First-principles data

Calculations on TlCu3O2 in P2 with DFT-r2SCAN yield a Tl-site bond length averaged over the 2 nearest neighbours of 2.694 Å.